Simulation summary

With r2SCAN+rVV10, we obtain for a surface O atom (bonded to 3 Al, and to Si of the adsorbate; 2.8 Å below the adsorbate-free surface's top heavy atom; one of 2 alike) beside the adsorbed product of the step O-H* + SiH2(NEt2)2 → O-SiH2(NEt2)* + HNEt2 on chlorinated α-Al2O3(0001), with 5.1 terminal Cl and 5.1 bridging OH per nm² (coverage 0.73 per nm²) (remark: the product may have lower forms) a minimum O–Al bond length of 1.89 Å, a longest O-Al bond distance of 2.04 Å and an O–Si(ads) bond length of 1.81 Å.